{"formula": "Nb2C", "sg": "P-3m1", "case": "+2.4% biaxial strain in the (0001) plane", "xc": "MACE-MPA-0 (machine-learned potential)", "softest optical mode frequency at q = 0 (negative if unstable) [cm^-1]": 146.6}